r2SCAN gives the (11-2) surface of Hf5ZrN4 (space group C2/m) a work function of 3.18 eV.
r2SCAN predicts that the Ti$_{2}$MoC$_{2}$ (010) surface (space group C2/m, no. 12) has a work function of 3.94 eV.
r2SCAN+rVV10 predicts that the (001) surface of NbO2 (space group P21/c) has a work function of 4.81 eV.
r2SCAN gives the ReMn$_{2}$B (011) surface (space group Cmcm, no. 63) a work function of 4.69 eV.